Computed values

With DFT-PBEsol, we obtain for cubic AsCs₃S₄ (No. 217) a volume of 35.1 Å³/atom.

With MS1, we obtain for SnGeC4 (P-3m1) a volume of 10.6 Å³/atom.